compound	system	theory	remark	surface density of contacts between the film's O and the electrode's Ta [per nm²]	length of the shortest contact between oxygen in the film and tantalum in the electrode [Å]	average length of interfacial contacts between O atoms of the film and Ta atoms of the electrode [Å]	surface density of contacts between the film's Zn and the electrode's Ta [per nm²]	length of the shortest contact between zinc in the film and tantalum in the electrode [Å]	average length of interfacial contacts between Zn atoms of the film and Ta atoms of the electrode [Å]
wurtzite Zn0.67Mg0.33O(0001) capacitor with short-circuited Ta(110) electrodes	8 cation planes thick, ordered alloy with zigzag chains of the rarer cation, bcc Ta strained to fit the film, single domain, at the interface that the polarization points toward	r2SCAN+rVV10	not checked against measurements; an interface reacted; the film reconstructed here	12.2	2.04	2.18	22.0	2.71	2.96